Computed values

When wurtzite Al0.67Sc0.33N with Mg on 2.08% of the cation sites and Ti on 2.08% of the cation sites (stress-free, one quasi-random Al30Sc16TiMgN48 cell) is calculated with DFT-HSE06 (remark: the same calculation in r2SCAN+rVV10 missed its lab check), the electromechanical coupling kt² is 23.2 %.

We ran DFT-PBEsol on GaN (wurtzite), La content 33.3% of cation sites ((0001) film, ε_xx = ε_yy = +1%, single SQS cell (Ga32La16N48)) (remark: not checked against measurements) and found that its electromechanical coupling kt² is 4.6 %.

When AlN (wurtzite), Sc content 8.33% of cation sites ((0001) film, ε_xx = ε_yy = -1%, single SQS cell (Al44Sc4N48)) is calculated with DFT-PBEsol (remark: the same calculation in r2SCAN+rVV10 missed its lab check), the electromechanical coupling kt² is 7.7 %.

When Al0.67Sc0.33N (wurtzite), Ga content 8.33% of cation sites ((0001) film, ε_xx = ε_yy = 0%, single SQS cell (Al28Sc16Ga4N48)) is calculated with DFT-r2SCAN (remark: the same calculation in r2SCAN+rVV10 missed its lab check), the electromechanical coupling kt² is 18.2 %.

We ran DFT (LDA) on wz-GaN:Ca,Si with 12.5% Ca and 12.5% Si as percentages of all cation sites (cell and ions relaxed to zero stress, single Ga36Ca6Si6N48 SQS cell) (remark: not checked against measurements) and found that its electromechanical coupling kt² is 2.6 %.

When AlN (wurtzite), Y content 8.33% of cation sites ((0001) film, ε_xx = ε_yy = +1%, single SQS cell (Al44Y4N48)) is calculated with DFT-r2SCAN (remark: the same calculation in r2SCAN+rVV10 missed its lab check), the electromechanical coupling kt² is 10.7 %.

When wurtzite GaN with Mg on 8.33% of the cation sites and Ti on 8.33% of the cation sites ((0001) film at +2% biaxial strain, one quasi-random Ga40Mg4Ti4N48 cell) is calculated with DFT-r2SCAN (remark: not checked against measurements), the electromechanical coupling kt² is 4.7 %.

We ran DFT-HSE06 on wz-AlN:Li,P with 12.5% Li and 12.5% P as percentages of all cation sites (cell and ions relaxed to zero stress, single Al36Li6P6N48 SQS cell) (remark: the same calculation in r2SCAN+rVV10 missed its lab check) and found that its electromechanical coupling kt² is 8.1 %.

We ran DFT (LDA) on wurtzite ZnO with In on 12.5% of the cation sites and compensating vacancies on 6.25% of the cation sites (stress-free, one quasi-random Zn39In6O48 cell) (remark: not checked against measurements; the gap is narrow, which makes responses unsure) and found that its electromechanical coupling kt² is 10.6 %.

When ZnO (wurtzite), Be content 25% of cation sites ((0001) film, ε_xx = ε_yy = +1%, single SQS cell (Zn36Be12O48)) is calculated with r2SCAN+rVV10 (remark: not checked against measurements), the electromechanical coupling kt² is 8.0 %.

We ran DFT (LDA) on Zn0.67Mg0.33O (wurtzite), Sr content 8.33% of cation sites (cell and ions relaxed to zero stress, single Zn28Mg16Sr4O48 SQS cell) (remark: not checked against measurements) and found that its electromechanical coupling kt² is 15.4 %.

We ran DFT-PBEsol on Al0.67Sc0.33N (wurtzite), Gd content 12.5% of cation sites (cell and ions relaxed to zero stress, single Al26Sc16Gd6N48 SQS cell) (remark: the same calculation in r2SCAN+rVV10 missed its lab check) and found that its electromechanical coupling kt² is 24.4 %.

When wz-GaN:Li,Zr with 4.17% Li and 8.33% Zr as percentages of all cation sites (cell and ions relaxed to zero stress, single Ga42Zr4Li2N48 SQS cell) is calculated with DFT (LDA) (remark: not checked against measurements), the electromechanical coupling kt² is 3.5 %.

When AlN (wurtzite), Sc content 50% of cation sites (cell and ions relaxed to zero stress, single Al24Sc24N48 SQS cell) is calculated with DFT-r2SCAN (remark: the same calculation in r2SCAN+rVV10 missed its lab check), the electromechanical coupling kt² is 39.8 %.

We ran r2SCAN+rVV10 on AlN (wurtzite), Cr content 16.7% of cation sites (cell and ions relaxed to zero stress, single Al40Cr8N48 SQS cell) (remark: this method missed its lab check; the gap is narrow, which makes responses unsure) and found that its electromechanical coupling kt² is 7.5 %.

We ran r2SCAN+rVV10 on GaN:As (wurtzite, 8.33% of anion sites substituted) (relaxed lattice, Ga48N44As4 simulation cell) (remark: not checked against measurements) and found that its electromechanical coupling kt² is 1.5 %.

When wz-AlN:Be,Hf with 4.17% Be and 4.17% Hf as percentages of all cation sites (cell and ions relaxed to zero stress, single Al44Be2Hf2N48 SQS cell) is calculated with DFT-PBEsol (remark: the same calculation in r2SCAN+rVV10 missed its lab check), the electromechanical coupling kt² is 8.9 %.

We ran DFT-r2SCAN on wz-GaN:Zn,Ta with 33.3% Zn and 16.7% Ta as percentages of all cation sites (cell and ions relaxed to zero stress, single Ga24Zn16Ta8N48 SQS cell) (remark: not checked against measurements) and found that its electromechanical coupling kt² is 4.7 %.

We ran DFT (LDA) on wurtzite-type GaN with scandium on 41.7% of the cation sites, segregated to every second (0001) plane (relaxed lattice, Ga28Sc20N48 simulation cell) (remark: not checked against measurements) and found that its electromechanical coupling kt² is 8.0 %.

When AlN (wurtzite), In content 33.3% of cation sites ((0001) film, ε_xx = ε_yy = -1%, single SQS cell (Al32In16N48)) is calculated with DFT (LDA) (remark: the same calculation in r2SCAN+rVV10 missed its lab check), the electromechanical coupling kt² is 4.1 %.

We ran DFT-PBEsol on ZnO:S (wurtzite, 2.08% of anion sites substituted) (relaxed lattice, Zn48O47S simulation cell) (remark: not checked against measurements) and found that its electromechanical coupling kt² is 6.8 %.

When wz-Al0.67Sc0.33N:Mg,Si with 4.17% Mg and 4.17% Si as percentages of all cation sites (cell and ions relaxed to zero stress, single Al28Sc16Si2Mg2N48 SQS cell) is calculated with r2SCAN+rVV10 (remark: this method missed its lab check), the electromechanical coupling kt² is 20.8 %.

We ran DFT (LDA) on Al0.67Sc0.33N (wurtzite), Ga content 16.7% of cation sites ((0001) film, ε_xx = ε_yy = -1%, single SQS cell (Al24Sc16Ga8N48)) (remark: the same calculation in r2SCAN+rVV10 missed its lab check) and found that its electromechanical coupling kt² is 15.4 %.

When BeO (wurtzite), Zn content 4.17% of cation sites (cell and ions relaxed to zero stress, single Be46Zn2O48 SQS cell) is calculated with DFT-PBEsol (remark: not checked against measurements), the electromechanical coupling kt² is 0.5 %.